Simulation summary

Q: What does r2SCAN with HSE06 band edges give for a P dopant on an Al site in luzonite-type Ga₃AlAs₄ (ordered phase of the alloy) (remark: a charge may not be stable)?
A: The lowest stable charge state is -1 e.

Q: What does HSE06 give for a Ru dopant on a Dy site in Dy₂O₃ (dysprosium oxide) [Ia3̄] (Wyckoff 8a site, 6-fold coordinated by O, mean neighbour distance 2.28 Å) (remark: a charge may not be stable)?
A: The lowest stable charge state is -3 e.

Task: estimate the HSE06 result for Ag in an interstitial position in InAl₃P₄ (indium aluminum phosphide) [P4̄3m] (ordered phase of the alloy) (remark: a lower state may be missing; a charge may not be stable; this method missed its lab check).
Answer: lowest stable charge state -1 e

Q: What does r2SCAN with HSE06 band edges give for interstitial Au in rutile MgF2 [P42/mnm] (remark: a further charge may be stable; a lower state may be missing)?
A: The lowest stable charge state is -1 e.